amorphous InGaZnO4 with 6.9 OH groups/nm², O atom (in HMoO3; bonded to Mo, and to Ga of the surface) of the adsorbed product of the step O-MoO2Cl* + H2O → O-MoO2(OH)* + HCl (earlier: MoO2Cl2 binds at O-H and loses Cl as HCl), at a coverage of 0.86/nm² / r2SCAN on r2SCAN+rVV10 geometries (remark: one small patch, and a learned potential made the glass; the surface is metastable, as it has a lower form; the product may have lower forms) / Bader charge of O (ground state): -0.97 e / Bader charge of O (with the core hole, counting its charge): -0.62 e / adsorbate's gain of Bader electrons with the core hole (which overstates the charge transfer): 0.32
gaseous SiH(NMe3), name: hydrido(trimethylamine)silicon / ωB97M-V//ωB97X-D3(BJ) (remark: not checked against measurements) / adiabatic ionization energy: 5.78 eV
clean m-HfO2(-111), Cl atom (bonded to Si; Cl-Si 2.11 Å) of intact adsorbed SiCl4, at a coverage of 0.76/nm² / PBEsol ΔSCF on r2SCAN+rVV10 geometries (remark: not checked against measurements; at best metastable, as a reacted form is lower) / core-level Cl 2p3/2 binding-energy shift (relative to Cl bonded to Si in gaseous SiCl4): -2.44 eV
SiBCN glass (H atomic fraction 8%, model stoichiometry Si28B24N54C8H10), one CO molecule / r2SCAN on r2SCAN+rVV10 geometries (remark: not checked against measurements; the glass is a bond-switching model; for the intact gas, which may also react with the glass; in some cells counted from a lower form of the glass) / solution energy at the lowest site (from the free gas, negative if bound, median over 5 cells): -0.16 eV